First-principles data

FeSn₄ [P4/mmm] / r²SCAN / bulk modulus B0 60 GPa
PbIn2O5 [Cmcm], (110) surface / r²SCAN / ionization potential 6.64 eV